At the HSE06 on r2SCAN+rVV10 geometries level, a free-standing (001) film of 6 cation layers cut from polar orthorhombic (Pca21) HfO2 (polar axis c, with 1 × (O replaced by 2 F) on each face per 26 Å² cell, faces named by its polarization as cut) (remark: not checked against measurements; the film left that phase as it relaxed, and what it became depends on the search; rough, as the bare film leaves this phase) shows a ΔE per O → 2 F exchange vs. the bare slab (HF in, H<sub>2</sub>O out, negative if favorable) of -2.620 eV. At the LDA on r2SCAN+rVV10 geometries level, an isolated slab with 6 metal-atom layers built from bulk ferroelectric Pca21 ZrO<sub>2</sub> in the (100) orientation (polar axis along c, 2 HCl adsorbed on each surface per 26 Å² cell) (remark: not checked against measurements; the bare film is only metastable) shows a mean HCl uptake energy per molecule, relative to the adsorbate-free film (negative if downhill) of -1.732 eV. At the r2SCAN on r2SCAN+rVV10 geometries level, an isolated slab with 6 metal-atom layers built from bulk ferroelectric Pca21 Hf<sub>0.5</sub>Zr<sub>0.5</sub>O<sub>2</sub> in the (001) orientation (c as the polar axis, Hf layers alternating with Zr layers, 26 Å² surface cell with 1 H⁺ bound to the negative side and 1 OH⁻ to the positive side) (remark: not checked against measurements; rough, as the bare film leaves this phase) shows an E<sub>ads</sub> per charge pair put on the faces of the bare film by taking up H<sub>2</sub>O (negative if favourable) of -0.638 eV.